formula; case; functional; distance between Fe and its nearest Zn neighbour [Å]; spring constant for stretching between iron and the closest zinc atom [eV/Å²]
wurtzite ZnO; Fe_i center, charge +3, 5 unpaired electrons; HSE06 hybrid DFT; 2.61; 4.7